r²SCAN on HSE06 geometries gives the (F_O–W_Hf) defect complex in ordered Hf0.5Zr0.5O2 in Pc (polar orthorhombic phase, Hf and Zr in alternate (001) planes, charge +1, spin 1, on the O site with 2 Hf and 1 Zr at a mean 2.11 Å, about C1 symmetry, nucleus: W with 6 O at 2.02 to 2.22 Å and 1 F at 2.14 Å, part of the defect and with the most spin) (remark: transition-metal guests' couplings missed their lab check; the orbital term is left out, and may be large; the isotropic part lacks core polarization; in a test radical the isotropic part was over 25% off the all-electron value) an axial part b of the tungsten-183 hyperfine interaction (A∥ = a_iso + 2b) of 8.33 MHz.
PBEsol on HSE06 geometries gives W on Hf's site in HfO2 in Pca21 (charge +1, spin 1/2, about C1 symmetry, nucleus: W with 7 O at 1.93 to 2.20 Å, part of the defect and with the most spin) (remark: transition-metal guests' couplings missed their lab check; the electron may be partly the host's own; the orbital term is left out, and may be large; the isotropic part lacks core polarization) an axial part b of the tungsten-183 hyperfine interaction (A∥ = a_iso + 2b) of -31.7 MHz.